{"formula": "interstitial H near the interface of HfO2 on Si(001)", "case": "7.9 Å into the Si from interface 2, the lower (001) face of Si against HfO2, bonded to 2 Si at charge +1, bonded to 1 Si at charge -1", "xc": "HSE", "remark": "one site in one model", "nearest-neighbour distance of the H atom (H–Si), q = 0 [Å]": 1.626, "Hirshfeld spin population of the most spin-polarized atom, Si, charge state 0 [Bohr magnetons]": 0.19}